Calculations on a tin-for-arsenic substitution (Sn_As) in AlAs (aluminium arsenide) (P42/mnm) (sublattice concentration 1/16) with r2SCAN+D3(BJ) (remark: doubtful: it includes the strain energy of another functional's geometry) yield a substitution energy of 2.7 eV.
With DFT-PBEsol, we obtain for a tin-for-phosphorus substitution (Sn_P) (site 3 of 3) in Ga6Al2N5P3 (Cm) (sublattice concentration 1/6) a substitution energy of 3.2 eV.
Calculations on Mg substituting for Ru in RuAl6 (Cmcm) (1 in 4) with MACE-MPA-0 (machine-learned potential) yield a substitution energy of 3.7 eV.
With DFT-HSE06, we obtain for a zirconium-for-tungsten substitution (Zr_W) in hexagonal tungsten monocarbide (sublattice concentration 1/18) a substitution energy of 1.4 eV.
With DFT-PBEsol, we obtain for S substituting for N (next to 3 Mo and 3 V) in TiVMo2N4 (P-6m2) (1 in 16) a substitution energy of 1.8 eV.
With DFT-PBEsol, we obtain for S substituting for N (site 1 of 3) in Ti4CrC2N3 (R3m) (1 in 12) a substitution energy of 2.0 eV.
With r2SCAN+SOC, we obtain for a mercury-for-lithium substitution (Hg_Li) in LiBeSb (Cmc21) (sublattice concentration 1/8) a substitution energy of 2.9 eV.
Calculations on a scandium-for-zirconium substitution (Sc_Zr) in ZrGeSSe3 (Cmc21) (sublattice concentration 1/6) with rVV10 yield a substitution energy of 0.3 eV.
Calculations on a bromine-for-selenium substitution (Br_Se) (site 7 of 10) in ZrSnPt3Se10 (P3m1) (sublattice concentration 1/30) with HSE06+D3(BJ) yield a substitution energy of 0.7 eV.
With SevenNet-l3i5 (machine-learned potential), we obtain for a sulfur-for-nitrogen substitution (S_N) (next to 6 Ti) in HfTi2N3 (P4/nmm) (sublattice concentration 1/24) a substitution energy of 1.5 eV.
Calculations on a germanium-for-aluminum substitution (Ge_Al) (3-fold site) in Ba3Al5 (P63/mmc) (sublattice concentration 1/20) with DFT-PBEsol yield a substitution energy of -0.9 eV.
With DFT (LDA), we obtain for an indium-for-yttrium substitution (In_Y) in Y3BiO6 (R-3) (sublattice concentration 1/12) (remark: doubtful: it includes the strain energy of another functional's geometry) a substitution energy of 5.6 eV.
Calculations on an aluminum-for-gallium substitution (Al_Ga) (site 2 of 3) in InGa2As3 (Pmm2) (sublattice concentration 1/8) with DFT (LDA) (remark: doubtful: it includes the strain energy of another functional's geometry) yield a substitution energy of -0.3 eV.
With r2SCAN+D3(BJ), we obtain for a rubidium-for-cesium substitution (Rb_Cs) in Cs2SrCdAs2 (P-4m2) (sublattice concentration 1/8) a substitution energy of 0.1 eV.
With DFT-r2SCAN, we obtain for a sulfur-for-oxygen substitution (S_O) (site 4 of 4) in Zn3Ta2O8 (C2/c) (sublattice concentration 1/16) a substitution energy of 2.9 eV.
With BEEF-vdW, we obtain for a phosphorus-for-bismuth substitution (P_Bi) in Hf3Zr3ZnBi2 (P31m) (sublattice concentration 1/12) (remark: doubtful: it includes the strain energy of another functional's geometry) a substitution energy of -1.6 eV.
With MS2, we obtain for an indium-for-tin substitution (In_Sn) in TiSnTe4 (I-4) (sublattice concentration 1/5) (remark: doubtful: it includes the strain energy of another functional's geometry) a substitution energy of 0.3 eV.
Calculations on a chlorine-for-sulfur substitution (Cl_S) (site 2 of 8) in Ag2CdZn3Ga2S8 (P1) (sublattice concentration 1/16) with DFT-r2SCAN yield a substitution energy of 1.3 eV.
Calculations on a gallium-for-mercury substitution (Ga_Hg) (site 1 of 2) in Cd3Hg2Zn2S7 (Cm) (sublattice concentration 1/6) with SevenNet-0 (machine-learned potential) yield a substitution energy of -1.5 eV.
Calculations on an antimony-for-cobalt substitution (Sb_Co) in Co3Si (P63/mmc) (sublattice concentration 1/18) with DFT-PBEsol yield a substitution energy of 2.0 eV.
With DFT (LDA), we obtain for an antimony-for-mercury substitution (Sb_Hg) (site 2 of 4) in Cd3Hg4Te7 (Cm) (sublattice concentration 1/8) (remark: doubtful: it includes the strain energy of another functional's geometry) a substitution energy of 1.6 eV.
Calculations on a selenium-for-gallium substitution (Se_Ga) in TlSe-type In0.5Ga0.5Te (sublattice concentration 1/8) with DFT-PBEsol yield a substitution energy of 1.8 eV.
With HSE06+D3(BJ), we obtain for a rhodium-for-tantalum substitution (Rh_Ta) in 2H-tantalum disulphide (P63/mmc) (sublattice concentration 1/8) a substitution energy of 1.3 eV.
With DFT-r2SCAN, we obtain for V substituting for Ti in MgTiCu4In2 (P4/mmm) (1 in 4) a substitution energy of 1.2 eV.